First-principles data

amorphous InGaZnO4 of low density (5.53 g/cm³), Ga atom (bonded to 4 O; 3.16 Å from the defect) at an O vacancy holding one H (charge +1; as H on metal; the missing O was bonded to 2 In, 1 Ga and 1 Zn; nearest metals Ga at 1.7 Å, Zn at 2.0 Å, In at 2.6 Å, In at 2.9 Å and Ga at 3.2 Å) | HSE06 on r2SCAN geometries (remark: such values missed their lab check; a learned potential made the glass) | quadrupole interaction constant C_Q of the ⁷¹Ga nucleus -28.9 MHz